First-principles data

With DFT-r2SCAN, we obtain for the (10-10) surface of HfMnSb2 in P-3m1 (ending in Sb over HfMn) a γ_surf of 0.94 J m-2.

Calculations on chalcopyrite AlInAs₂(110) (outermost layer As, subsurface InAl) with r²SCAN+rVV10 yield a γ_surf of 0.83 J m-2.

With DD-RSH-CAM, we obtain for Li on Mg's site in MgAl2S4 in Pnma (remark: further charges may be stable) a (+/-) level relative to the valence band maximum of 1.00 eV and a (+/-) level's depth below the conduction band minimum of 3.73 eV.

With r²SCAN+rVV10 with HSE06 band edges, we obtain for hydrogen at an interstitial site in Mg₂BrCl₃ in R-3m a 0–0 transition energy for hole capture starting from charge state 0 of 3.69 eV and a lattice reorganization energy λ (h⁺ capture, initial q = 0) of 2.97 eV.

Calculations on the (20-1) surface of Ca₂NbN₃ (calcium niobium nitride) in C2/c (outermost layer N, subsurface Ca₂NbN, from the bulk band edges) with DFT-HSE06 yield an ionization potential of 3.88 eV.

With DFT-r2SCAN, we obtain for the (001) surface of U₃Fe₄Ge₄ (uranium iron germanide) in Immm (outermost layer UGe₂, subsurface U and, on the other side, outermost layer U, subsurface 2 Fe) an average surface energy of the two slab faces of 1.41 J m-2 and an average tensile surface stress (τ11 + τ22)/2 of 1.2 N/m.

Calculations on N on O's site in Na2Sb4O7 in C2/c (site 8f at 0.21 0.32 0.04) with DFT-HSE06 yield a (2+/+) level relative to the valence band maximum of 0.82 eV, a (2+/+) level's depth below the conduction band minimum of 3.22 eV, a (+/0) level relative to the valence band maximum of 1.12 eV, a donor ionization energy (+/0) of 2.92 eV, an acceptor ionization energy (0/-) of 1.13 eV and a (0/-) level's depth below the conduction band minimum of 2.91 eV.

Calculations on the (111) surface of TiN (titanium nitride) (outermost layer half a layer of Ti, subsurface N) with DFT-r2SCAN yield an outward relaxation of surface Ti atoms relative to the slab center of -0.28 Å.

Calculations on the (10-1) surface of Gd₃MnI₃ (gadolinium manganese iodide) in P2₁/m (outermost layer I, subsurface I and Gd) with r²SCAN+rVV10 yield a γ_surf of 0.28 J m-2.

With DFT-r2SCAN, we obtain for the (100) surface of Ca-Au compound Ca₂Au in Pnma (outermost layer Ca, subsurface Ca) a vacuum work function of 2.68 eV.

With DFT-HSE06, we obtain for selenium at the tellurium position in Cs₂Te₂ (cesium telluride) in Pbam an acceptor ionization energy (0/-) of 1.70 eV, a (0/-) level's depth below the conduction band minimum of 0.13 eV, a (-/2-) level relative to the valence band maximum of 1.72 eV and a (-/2-) level's depth below the conduction band minimum of 0.11 eV.

Calculations on the vacancy-hydrogen pair (Va_Sb–Hᵢ) in GaSb (gallium antimonide) with DFT-HSE06 (remark: v_Sb–H_i can rearrange into a lower defect; v_Sb can rearrange into a lower defect) yield an association energy for p-type limit, EF = Ev (> 0 is attractive) of 1.46 eV, an association energy for EF = Ev + Eg/2 (> 0 is attractive) of 1.73 eV and an association energy for neutral defects (> 0 is attractive) of 2.24 eV.